Calculated properties

RPBE run on interstitial C at an asymmetric Σ33 GB in bcc Mo, 33.6° (-2 -13 5)/(-3 -3 2), site ranked 24 of 76 from the most stable by a learned potential, 0.72 solute atoms per nm² (remark: not checked against measurements) finished: energy of segregation from the most favorable bulk Mo site (negative for exothermic segregation) = -1.38 eV